DFT results

B₄VW₂ (No. 71) by r²SCAN → calculated density 11.79 g/cm^3, formation energy ΔE_cp relative to the most competing phases 33 meV atom⁻¹, energy of cohesion 6.99 eV atom⁻¹, density of states at the Fermi level 0.30 per eV per atom
Li6Mg5Ni14Cu4Bi16 (R-3m), (0001) surface by r²SCAN (remark: on (0001), nearest to Ni) → r2SCAN activation energy for H₂ dissociation from the gas phase 0.92 eV
VReN3 (Cmcm), (010) surface by r²SCAN → WF 5.90 eV
ordered Sr₂Mg₀.₅Zn₀.₅Pt₃F₁₈ (No. 1) by r²SCAN0 → formation energy from the elements -2.55 eV atom⁻¹